First-principles data

compound & symmetry & case & functional & remark & result & experiment \\
\hline
stannite GaZn2CuSe4 & I-42m & - & HSE06 hybrid DFT & - & highest Γ-point phonon frequency without LO–TO splitting (HSE06) 245 cm-1; HSE06 integrated intensity of the strongest infrared band 448 km/mol per formula unit; volume-normalized sum of all IR mode intensities calculated with HSE06 7.28 km/mol per Å³; fraction of the total IR intensity in the strongest line (HSE06) 34 %; wavenumber of the most intense infrared band calculated with HSE06 208 cm-1 & - \\
chalcopyrite CuGaS2 & I-42d & - & HSE06 hybrid DFT & - & calculated minimum direct energy gap 2.20 eV; calculated band gap with SOC 2.20 eV & band gap = 2.43 eV, band gap = 2.4 eV \\
Cu2Ca3O5 & Immm & - & r2SCAN meta-GGA & - & cell volume per atom 12.1 Å³/atom & - \\
TiV2O6 & P42/mnm & - & r2SCAN+U & - & bulk modulus K 254 GPa & - \\
Cu2YSb2 & P4/nmm & - & r2SCAN+rVV10 & - & net magnetization 0.00 μ_B/atom & - \\
V2RhCaBa2F14 & C2/c & - & r2SCAN+U & - & rigidity modulus 28 GPa; elastic modulus 72 GPa & - \\
Mg5Se4S & Immm & - & strained cells' levels (r2SCAN, without spin-orbit coupling) & - & conduction-band deformation potential 1.6 eV & - \\
NiMn2Ti3(PO4)6 & R3 & - & r2SCAN+U & - & rigidity modulus 60 GPa; elastic modulus 156 GPa & - \\
InSiS3 & P-31m & - & strained cells' levels (r2SCAN, without spin-orbit coupling) & - & conduction-band deformation potential 3.8 eV & - \\
Al5GaTi4 & P4/m & - & r2SCAN meta-GGA & - & ΔH_f -0.47 eV atom⁻¹ & - \\
Mo3GdBaKO12 & C2 & - & r2SCAN+U & the magnetic order is undecided & largest site-resolved magnetic moment 6.89 Bohr magnetons; magnetization 0.00 T; magnetic energy difference ΔE = E_other − E_FM (lowest-energy other order) 0.0 meV per magnetic atom & - \\
InTi2N MAX phase & - & - & r2SCAN with the coupling to phonons & - & r2SCAN Sommerfeld coefficient 7.30 mJ/(mol K²) & - \\
Ru3Re & P63/mmc & - & r2SCAN, from the Fermi surface & - & average plasma frequency 5.39 eV & - \\
MoTi4N4 & I4/m & (001) surface & r2SCAN meta-GGA & - & surface energy σ 1.76 J/m² & - \\
GaTlTe2 & I4/mcm & - & r2SCAN meta-GGA & - & static dielectric constant ε_0 40.1 & - \\
NiNbSi & Pnma & - & r2SCAN meta-GGA & - & cell volume per atom 13.4 Å³/atom & - \\
Al5As3Se3 & Cm & - & r2SCAN meta-GGA & - & electronic contribution to the dielectric constant from r2SCAN 6.73 & - \\
Rh2Er5O12 & C2/m & - & r2SCAN meta-GGA & 4f moments left out; the magnetic order is undecided & net magnetization 0.16 μ_B/atom & - \\
CuInSe2 & P-4m2 & temperature: 300 & Boltzmann equation in PET-MAD, on a structure that the potential relaxed and DFT didn't & - & mean LTC at 300 K (phonon Boltzmann equation, machine-learned force field) 7.08 W/(m K); lattice contribution to the thermal conductivity at 300 K, maximum over all directions (Boltzmann transport, machine-learnt potential) 7.50 W/(m K); MLIP-BTE phonon thermal conductivity at 300 K, minimised over all directions 6.24 W/(m K); κ_L anisotropy (max/min) at 300 K from the phonon BTE with an ML potential 1.20; isotopically pure mean κ_L at 300 K (MLIP, BTE) 7.13 W/(m K); average phonon linewidth-to-frequency ratio at 300 K from the Boltzmann transport equation with a machine-learned interatomic potential 4.60 % & CuInSe2 (I-42d): thermal conductivity = 3.7 W/(m K) (298 K) \\
MgMo2O4 & Fd-3m & - & HSE06 hybrid DFT & - & largest site-resolved magnetic moment 1.58 Bohr magnetons; magnetization 0.00 T & - \\
jeppeite (K2Ti6O13) & C2/m & - & r2SCANh & - & ε_inf 4.50; frequency of the softest optical mode at the Brillouin-zone center 94 cm-1; maximum zone-center phonon frequency with LO-TO splitting 977 cm-1 & - \\
SnNiLiO4 & Imma & temperature: 300 & Boltzmann equation in r2SCAN+U & - & average frequency-normalised phonon broadening at 300 K at the r2SCAN+U level 2.5 %; wave-like tunneling fraction of the lattice thermal conductivity at 300 K from the Boltzmann transport equation with r2SCAN+U 3.31 % & - \\
Al2MnO4 & Imma & - & r2SCAN meta-GGA & - & calculated density 4.18 g/cm^3; energy above the convex hull of competing phases 124 meV/atom; E_coh 5.92 eV atom⁻¹ & Al2MnO4 (galaxite, Fd-3m): density = 4.03 g/cm³ \\
Al2MoTi3 & P-3m1 & - & phonons alone in r2SCAN, at 300 K & - & electron mean free path at 300 K 8.5 nm; resistivity due to electron-phonon scattering at 300 K 59.98 μΩ-cm & - \\